DFT results

With GGA-PBEsol, we obtain for SrSi2 in P4332 (r2SCAN structure) (remark: it has a gap, or nearly one, in some functional, so may be no metal) a product ρλ of resistivity and mean free path (constant mean free path) of 84.0 ×10⁻¹⁶ Ω m².